Calculated properties

Q: What does HSE06 give for an N atom (bonded to 1 N at 1.45 Å and 2 Si at 1.69 to 1.73 Å; 2.6 Å from the defect's centre; 5.2 Å into the amorphous Si3N4 from the interface) at interstitial O (charge 0; 2.9 Å into the amorphous Si3N4 from the interface) in a stack of SiO2 over Si3N4 (remark: one small model of the interface; atoms move off their sites)?
A: The intrinsic-atomic-orbital (IAO) charge of N (ground state) is -0.79 e.

Task: estimate the HSE06 result for an N atom (bonded to 1 Al at 1.90 Å and 3 Ga at 1.95 to 2.00 Å; 3.1 Å from the defect's centre; 6.1 Å into the Al0.25Ga0.75N from the interface at the Ga face (0001) of GaN) at an N vacancy (charge 0; spin moment 1 μB; 6.1 Å into the Al0.25Ga0.75N from the interface at the Ga face (0001) of GaN) in a stack of fully strained Al0.25Ga0.75N on (0001) GaN (remark: one small model of the interface; the alloy is an ordered stand-in).
Answer: intrinsic-atomic-orbital (IAO) charge of N (ground state) -0.89 e

Q: What does HSE06 give for an N atom (bonded to 4 Ga at 1.93 to 1.95 Å; 3.1 Å from the defect's centre; 1.4 Å into the GaN from the interface at the Ga face (0001) of GaN) at an N vacancy (charge +1; 3.9 Å into the GaN from the interface at the Ga face (0001) of GaN) in a stack of SiO2 on polar-face GaN (remark: one small model of the interface)?
A: The intrinsic-atomic-orbital (IAO) charge of N (ground state) is -0.86 e.

Task: estimate the HSE06 result for an added N atom (bonded to 1 O at 1.47 Å and 3 In at 2.17 to 2.19 Å; 7.0 Å into the amorphous In3GaZn2O8 from the interface) at an O vacancy with added N (charge +1; 7.0 Å into the amorphous In3GaZn2O8 from the interface) in a stack of amorphous Al2O3/amorphous In3GaZn2O8 heterostructure (remark: one small model of the interface; includes a wider rearrangement of the stack).
Answer: intrinsic-atomic-orbital (IAO) charge of N (ground state) -0.56 e

Task: estimate the HSE06 result for an N atom (bonded to 3 N at 1.52 to 1.54 Å; 0.2 Å from the defect's centre; 6.0 Å into the GaN from the interface at the Ga face (0001) of GaN) at a Ga vacancy (charge +3; 6.1 Å into the GaN from the interface at the Ga face (0001) of GaN) in a stack of Al2O3 on GaN(0001) (remark: one small model of the interface; the glass has partly ordered; atoms move off their sites).
Answer: intrinsic-atomic-orbital (IAO) charge of N (ground state) 0.03 e

Q: What does HSE06 give for an N atom (bonded to 3 Ga at 1.84 to 1.86 Å; 0.0 Å from the defect's centre; 0.8 Å into the GaN from the interface at the N face (000-1) of GaN) at an N dangling bond (backed by three Ga) (charge -1; 0.8 Å into the GaN from the interface at the N face (000-1) of GaN) in a stack of Si3N4 on polar-face GaN (remark: one small model of the interface)?
A: The intrinsic-atomic-orbital (IAO) charge of N (ground state) is -0.93 e.